We ran DFT-HSE06 on Co at the Ru position in Ti4RuNi3 (space group P4/mmm) (1 out of 4) and found that its mean density of states in a window of roughly ±0.4 eV centred on EF is 0.695 states/eV per atom.

When a neutral interstitial O atom in CuZn15 (space group P-6m2) (48-site supercell) is calculated with DFT-HSE06, the mean density of states in a window of roughly ±0.4 eV centred on EF is 0.153 states/eV per atom.

When Ru on a lattice site in body-centered cubic Nb (1 out of 32) is calculated with WC, the mean density of states in a window of roughly ±0.4 eV centred on EF is 1.332 states/eV per atom.

We ran DFT (LDA) on a neutral vacancy on the Ga sublattice (8-fold site) in Mg2Ga5 (space group I4/mmm) (28-site supercell) and found that its mean density of states in a window of roughly ±0.4 eV centred on EF is 0.318 states/eV per atom.

When a neutral vacancy on the Sc sublattice in Mg2Sc3Pd3 (space group P6_3/mcm) (32-site supercell) is calculated with DFT-PBEsol, the mean density of states in a window of roughly ±0.4 eV centred on EF is 0.755 states/eV per atom.

When a neutral Zn vacancy in RhPt2Zn4 (space group I4/mmm) (28-atom cell) is calculated with DFT (LDA), the mean density of states in a window of roughly ±0.4 eV centred on EF is 0.276 states/eV per atom.

We ran DFT-r2SCAN on neutral Zr on the Hf site in Hf2Zr2C3 (space group P-1) (28-site supercell) and found that its mean density of states in a window of roughly ±0.4 eV centred on EF is 0.317 states/eV per atom.

When Hf3ZnO (space group Cmcm) is calculated with DFT-r2SCAN, the mean density of states in a window of roughly ±0.4 eV centred on EF is 0.543 states/eV per atom, the Hill-averaged shear modulus GH is 90.56 GPa, the Hill Young's modulus EH is 228.8 GPa, the Poisson's ratio (Hill) is 0.263, the speed of sound (longitudinal, polycrystalline) is 4.715 km s⁻¹ and the vt (polycrystal) is 2.674 km s⁻¹.

When a neutral Ca vacancy in CaAg5In (space group I-4m2) (28-atom cell) is calculated with DFT-r2SCAN, the mean density of states in a window of roughly ±0.4 eV centred on EF is 0.332 states/eV per atom.

When TiAu2 (space group I4/mmm) is calculated with optB88-vdW, the mean density of states in a window of roughly ±0.4 eV centred on EF is 0.691 states/eV per atom, the spin polarisation near the Fermi level is 28.31 % and the maximum spin magnetic moment on a single atom is 0.373 μB.

When a neutral Si vacancy (site 2 of 5) in Si5C7 (space group Pmm2) (48-atom cell) is calculated with DFT-r2SCAN, the mean density of states in a window of roughly ±0.4 eV centred on EF is 0.013 states/eV per atom.

We ran r2SCAN+rVV10 on CoNi3Cu4 (space group Cmm2) and found that its mean density of states in a window of roughly ±0.4 eV centred on EF is 0.848 states/eV per atom, its spin polarisation near the Fermi level is -56.79 % and its maximum spin magnetic moment on a single atom is 1.955 μB.